First-principles data

We ran r²SCAN on an O atom (bonded to 3 Ga; 3.93 Å from the defect) at interstitial H (charge -1; as a hydroxyl; nearest metals Ga at 2.6 Å, In at 2.7 Å, Ga at 2.8 Å, Ga at 2.9 Å and Ga at 3.2 Å) in amorphous indium gallium oxide with an atomic In:Ga ratio of 1:5 (remark: not checked against measurements; a learned potential made the glass; metals trap two of the electrons, and in HSE06 such forms are almost never as stable as charge +1; includes a lasting rearrangement of the glass; without the cell's charged background, about 0.2 eV higher per unit of positive charge; with the core hole its sign may differ) and found that its initial-state O 1s binding-energy shift (relative to its element's mean in the defect-free film) is 0.11 eV and its initial-state O 1s binding-energy shift (relative to the same atom without the defect) is -0.17 eV.

When an O atom (of a hydroxyl; neighbours Ga at 2.05 Å (which has 6 O), In at 2.15 Å (6 O); H at 0.973 Å; 0.97 Å from the defect) at interstitial H (charge +1; as a hydroxyl; nearest metals Ga at 2.2 Å, In at 2.6 Å, In at 3.0 Å, Ga at 3.1 Å and In at 3.2 Å) in amorphous indium gallium oxide with an atomic In:Ga ratio of 3:1 is calculated with r²SCAN (remark: not checked against measurements; a learned potential made the glass; without the cell's charged background, about 0.2 eV higher per unit of positive charge; with the core hole its sign may differ), the initial-state O 1s binding-energy shift (relative to its element's mean in the defect-free film) is 0.66 eV and the initial-state O 1s binding-energy shift (relative to the same atom without the defect) is 1.18 eV.

When an O atom (bonded to 1 In, 2 Ga and 1 Zn; 2.84 Å from the defect) at an O vacancy holding two H (charge 0; as two H on metals; the missing O was bonded to 1 In and 2 Ga; nearest metals Ga at 2.1 Å, In at 2.1 Å, Ga at 2.4 Å, Ga at 3.2 Å and In at 3.7 Å) in amorphous In-Ga-Zn oxide (In:Ga:Zn = 3:2:1) is calculated with r²SCAN (remark: not checked against measurements; a learned potential made the glass; with the core hole its sign may differ), the initial-state O 1s binding-energy shift (relative to its element's mean in the defect-free film) is 0.71 eV and the initial-state O 1s binding-energy shift (relative to the same atom without the defect) is 0.07 eV.

When an O atom (neighbours Zn at 2.02 Å (which has 5 O), In at 2.18 Å (6 O), In at 2.25 Å (6 O), In at 2.25 Å (6 O)) in amorphous 3:1:1 indium-gallium-zinc oxide (defect-free, melt-quenched sample 7) is calculated with r²SCAN (remark: not checked against measurements; a learned potential made the glass), the initial-state O 1s binding-energy shift (relative to its element's mean in the defect-free film) is -0.10 eV.

We ran r²SCAN on an O atom (bonded to 2 Ga and 1 Zn; 2.74 Å from the defect) at an O vacancy (charge 0; the missing O was bonded to 3 Ga; nearest metals Ga at 1.4 Å, Ga at 1.6 Å, Ga at 2.0 Å, Zn at 3.4 Å and Ga at 3.5 Å) in amorphous Ga-Zn oxide (Ga:Zn = 2:1) (remark: not checked against measurements; a learned potential made the glass; with the core hole its sign may differ) and found that its initial-state O 1s binding-energy shift (relative to its element's mean in the defect-free film) is -0.09 eV and its initial-state O 1s binding-energy shift (relative to the same atom without the defect) is 0.29 eV.

We ran r²SCAN on an O atom (bonded to 4 Ga; to 3 Ga without the defect; 2.82 Å from the defect) at interstitial H (charge -1; as H on metal; nearest metals Ga at 1.6 Å, Zn at 2.0 Å, Ga at 3.1 Å, Zn at 3.1 Å and Zn at 3.2 Å) in amorphous Ga-Zn oxide (Ga:Zn = 5:1) (remark: not checked against measurements; a learned potential made the glass; usually not the lowest form at this charge; includes a lasting rearrangement of the glass; without the cell's charged background, about 0.2 eV higher per unit of positive charge; with the core hole its sign may differ) and found that its initial-state O 1s binding-energy shift (relative to its element's mean in the defect-free film) is 0.67 eV and its initial-state O 1s binding-energy shift (relative to the same atom without the defect) is -0.10 eV.

We ran r²SCAN on an O atom (bonded to 3 In; 3.29 Å from the defect) at interstitial H (charge -1; as H on metal; nearest metals In at 1.9 Å, In at 2.0 Å, In at 2.8 Å, In at 3.3 Å and In at 3.6 Å) in amorphous In2O3 (remark: not checked against measurements; a learned potential made the glass; usually not the lowest form at this charge; without the cell's charged background, about 0.2 eV higher per unit of positive charge; with the core hole its sign may differ) and found that its initial-state O 1s binding-energy shift (relative to its element's mean in the defect-free film) is -0.15 eV and its initial-state O 1s binding-energy shift (relative to the same atom without the defect) is -0.14 eV.

We ran r²SCAN on an O atom (bonded to 2 In and 1 Ga; 2.84 Å from the defect) at an O vacancy holding two H (charge +2; as one H on metal and a hydroxyl; the missing O was bonded to 1 In and 2 Ga; nearest metals Ga at 1.8 Å, Ga at 2.0 Å, In at 2.6 Å, In at 3.3 Å and In at 3.3 Å) in amorphous indium gallium oxide with an atomic In:Ga ratio of 2:1 (remark: not checked against measurements; a learned potential made the glass; includes a lasting rearrangement of the glass; without the cell's charged background, about 0.2 eV higher per unit of positive charge; with the core hole its sign may differ) and found that its initial-state O 1s binding-energy shift (relative to its element's mean in the defect-free film) is -0.13 eV and its initial-state O 1s binding-energy shift (relative to the same atom without the defect) is 0.15 eV.

When an O atom (bonded to 3 Ga and 1 Zn; to 2 Ga and 1 Zn without the defect; 3.77 Å from the defect) at interstitial H (charge +1; as a hydroxyl; nearest metals Ga at 2.4 Å, Zn at 2.6 Å, In at 3.0 Å, Ga at 3.1 Å and Zn at 3.3 Å) in amorphous In-Ga-Zn oxide (In:Ga:Zn = 1:3:2) is calculated with r²SCAN (remark: not checked against measurements; a learned potential made the glass; without the cell's charged background, about 0.2 eV higher per unit of positive charge; with the core hole its sign may differ), the initial-state O 1s binding-energy shift (relative to its element's mean in the defect-free film) is 0.55 eV and the initial-state O 1s binding-energy shift (relative to the same atom without the defect) is 0.24 eV.

We ran r²SCAN on an O atom (bonded to 1 In and 2 Ga; 3.37 Å from the defect) at interstitial H (charge -1; as a hydroxyl; nearest metals Ga at 2.5 Å, In at 2.6 Å, Ga at 2.8 Å, In at 2.9 Å and Ga at 2.9 Å) in amorphous In-Ga oxide (In:Ga = 1:2) (remark: not checked against measurements; a learned potential made the glass; metals trap two of the electrons, and in HSE06 such forms are almost never as stable as charge +1; includes a lasting rearrangement of the glass; without the cell's charged background, about 0.2 eV higher per unit of positive charge; with the core hole its sign may differ) and found that its initial-state O 1s binding-energy shift (relative to its element's mean in the defect-free film) is 0.73 eV and its initial-state O 1s binding-energy shift (relative to the same atom without the defect) is 0.21 eV.

We ran r²SCAN on an O atom (bonded to 3 In and 1 Zn; 2.66 Å from the defect) at an O vacancy with one H 3.2 Å away (charge -1; as H on metal; the missing O was bonded to 1 In, 1 Ga and 1 Zn; the metals nearest to the vacant site are In at 1.7 Å, In at 2.0 Å, In at 2.3 Å, Zn at 2.3 Å and Zn at 3.7 Å) in amorphous 5:1:6 indium-gallium-zinc oxide (remark: not checked against measurements; a learned potential made the glass; the structure isn't a minimum in HSE06; metals trap two of the electrons, and in HSE06 such forms are almost never as stable as charge +1; without the cell's charged background, about 0.2 eV higher per unit of positive charge; with the core hole its sign may differ) and found that its initial-state O 1s binding-energy shift (relative to its element's mean in the defect-free film) is 0.26 eV and its initial-state O 1s binding-energy shift (relative to the same atom without the defect) is 0.18 eV.

When an O atom (bonded to 2 In and 1 Ga; 3.30 Å from the defect) at an O vacancy (charge +2; the missing O was bonded to 1 In and 2 Ga; nearest metals Ga at 1.8 Å, In at 1.9 Å, Ga at 2.9 Å, Ga at 3.2 Å and In at 3.7 Å) in amorphous indium gallium oxide with an atomic In:Ga ratio of 1:1 is calculated with r²SCAN (remark: not checked against measurements; a learned potential made the glass; without the cell's charged background, about 0.2 eV higher per unit of positive charge; with the core hole its sign may differ), the initial-state O 1s binding-energy shift (relative to its element's mean in the defect-free film) is -0.33 eV and the initial-state O 1s binding-energy shift (relative to the same atom without the defect) is -0.45 eV.